Simulation summary

Formula, Case, Method, Remark, co-adsorption energy of both molecules before reaction (negative if bound) [eV], Reaction energy from the separated reactants to the separated products [eV], "Energy of the adsorbed products relative to the separated reactants, before desorption [eV]", Energy to desorb the gaseous product [eV]
"a-SiO2, surface OH number density = 4.1 per nm²", "etch step (*O)3SiF + HF(g) + H2O(g) → (*O)2SiF2 + *OH + H2O(g) (HF breaking the Si-O back bond, with H2O as the proton's relay), site with one Si atom initially bonded to one F (1.58 Å) and three O (1.60, 1.61, 1.63 Å), 1.45 nm² surface cell", HSE06-D3(BJ)//r2SCAN+rVV10, "not checked against measurements; one patch of a glass that a learned potential made; one site of one small amorphous model; the reference surface relaxed to a lower form; the surface is metastable, as it has a lower form", -1.13, -1.30, -1.97, 0.67